Mg2La (Fd-3m): calculated and measured properties

Band gap
- expt.: 0 eV (C15, a metal, no gap)
- calculated, DFT-PBE: 0.00 eV
- calculated, DFT-r2SCAN: 0.00 eV
- calculated, PBEsol+SOC: 0.00 eV
- calculated, DFT-PBEsol: 0.00 eV
- calculated, DFT (LDA): 0.00 eV
- calculated, SCAN: 0.00 eV
- calculated, optB88-vdW: 0.00 eV
- calculated, DFT-HSE06: 0.00 eV

Lattice constant a
- expt.: 8.77 Å (Cu2Mg type (C15))
- expt.: 8.787 Å (Cu2Mg type)
- expt.: 8.73 Å (C15)
- calculated, DFT-PBEsol: 8.678 Å

Density
- expt.: 3.677 g/cm³
- calculated, DFT-PBEsol: 3.811 g/cm³
- calculated, DFT (LDA): 3.96 g/cm³